DFT results

r2SCAN predicts that hexagonal trilithium antimonide has a calculated largest energy gap near the Fermi level of 0.807 eV and a calculated highest occupied to lowest unoccupied eigenvalue gap of 0.807 eV. In experiments on it, the band gap is 1.0 eV (hexagonal, n-type photocathode).

r2SCAN gives As substituting for P (site 2 of 3) in In2Al2P3Sb (space group Pm) (1 in 12) a calculated largest energy gap near the Fermi level of 1.125 eV and a calculated highest occupied to lowest unoccupied eigenvalue gap of 1.125 eV.